DFT results

Within LAK, vanadium at the titanium position in tetragonal Si1 Ti1 Y1 [P4/nmm] (25% V) is found to have a density of states N(E) averaged over approximately E_F ± 0.4 eV of 0.872 states/eV per atom.
RuAl [P4/mmm] (under +3% of biaxial strain in the (001) plane) was studied in revTPSS, where its density of states N(E) averaged over approximately E_F ± 0.4 eV equals 0.749 states/eV per atom.
Within PBE+U, tetragonal Mo1 O6 Re1 [P4/mmm] is found to have a density of states N(E) averaged over approximately E_F ± 0.4 eV of 0.161 states/eV per atom.
As_Si (site 1 of 3) in rhombohedral ordered Ge0.125Si0.875 [R3] (under -1.5% of biaxial strain in the (0001) plane ({111} on the underlying cubic axes), 1 in 28) was studied in GGA-PBEsol, where its density of states N(E) averaged over approximately E_F ± 0.4 eV equals 0.196 states/eV per atom.
cubic K1 P2 [Fd-3m] was studied in DFT-LDA (remark: doubtful), where its density of states N(E) averaged over approximately E_F ± 0.4 eV equals 0.577 states/eV per atom.
Within DFT-LDA, CuAl7 [P2/m] is found to have a density of states N(E) averaged over approximately E_F ± 0.4 eV of 0.384 states/eV per atom.
NaCl-type SnAs was studied in GGA-PBEsol (remark: doubtful), where its density of states N(E) averaged over approximately E_F ± 0.4 eV equals 0.356 states/eV per atom.
Within LAK, trigonal As3 B5 Ga1 P3 [P3m1] is found to have a density of states N(E) averaged over approximately E_F ± 0.4 eV of 0.099 states/eV per atom.
W2C [P-31m] was studied in GGA-PBE, where its density of states N(E) averaged over approximately E_F ± 0.4 eV equals 0.564 states/eV per atom.
Within DFT-LDA, Al_Ni in ε-FeSi-type NiSi (25% Al) is found to have a density of states N(E) averaged over approximately E_F ± 0.4 eV of 0.379 states/eV per atom.
Within DFT-LDA, tetragonal Ag2 Au3 Cu7 [P-4m2] (remark: doubtful) is found to have a density of states N(E) averaged over approximately E_F ± 0.4 eV of 0.247 states/eV per atom.
V_Cd^0 in rhombohedral As2 Cd1 Si1 [R3m] (28-atom cell) was studied in GGA-PBEsol, where its density of states N(E) averaged over approximately E_F ± 0.4 eV equals 0.319 states/eV per atom.
Within DFT-LDA, a (0001) slab of rhombohedral C2 Zr3 [R-3c] (8.0 Å film) is found to have a density of states N(E) averaged over approximately E_F ± 0.4 eV of 0.893 states/eV per atom.
Within r2SCAN meta-GGA, Zr_Th in orthorhombic Au1 Th1 [Cmcm] (1 in 12) is found to have a density of states N(E) averaged over approximately E_F ± 0.4 eV of 0.940 states/eV per atom.
Au_Ag in cubic Ag1 In2 Na3 [Fd-3m] (1 in 4) was studied in r2SCAN+rVV10, where its density of states N(E) averaged over approximately E_F ± 0.4 eV equals 0.331 states/eV per atom.
Within PW91, Ga substituting for Co (site 4 of 4) in FeCo4Ni [P3m1] (under +1% of biaxial strain in the (0001) plane, 6.25% Ga) is found to have a density of states N(E) averaged over approximately E_F ± 0.4 eV of 1.026 states/eV per atom, a spin polarisation near the Fermi level of -52.05 %, a M_tot per cell of 35.36 μB and a largest local spin magnetic moment μ_spin of 2.443 μB.
trigonal ordered GaAs0.5Sb0.5 [P3m1] was studied in r2SCAN meta-GGA, where its density of states N(E) averaged over approximately E_F ± 0.4 eV equals 0.034 states/eV per atom.
Within GGA-PBEsol, rhombohedral C1 Hf1 N1 Zr1 [R3m] is found to have a density of states N(E) averaged over approximately E_F ± 0.4 eV of 0.239 states/eV per atom.
Within r2SCAN meta-GGA, tetragonal Ag9 Au1 In1 Sn1 [P4mm] is found to have a density of states N(E) averaged over approximately E_F ± 0.4 eV of 0.279 states/eV per atom.
In_Sn in tetragonal SnO (12.5% In) was studied in r2SCAN+D3(BJ), where its density of states N(E) averaged over approximately E_F ± 0.4 eV equals 0.104 states/eV per atom.
Cl_S in hexagonal Mo1 S2 Se2 Ta1 [P-6m2] (1 in 8) was studied in vdW-DF-cx, where its density of states N(E) averaged over approximately E_F ± 0.4 eV equals 0.283 states/eV per atom.
Within GGA-PBE, Ti4CN [F222] is found to have a density of states N(E) averaged over approximately E_F ± 0.4 eV of 0.586 states/eV per atom.
Within GGA-PBEsol, Sr2Ir3O8 [R-3m] (remark: doubtful: the average over energy may be far from the value at the Fermi level itself, and can even change the other way) is found to have a density of states N(E) averaged over approximately E_F ± 0.4 eV of 0.459 states/eV per atom.
Ge_Ga in tetragonal Ga1 Hf2 Sb3 [P-4m2] (1 in 4) was studied in GGA-PBEsol, where its density of states N(E) averaged over approximately E_F ± 0.4 eV equals 0.356 states/eV per atom.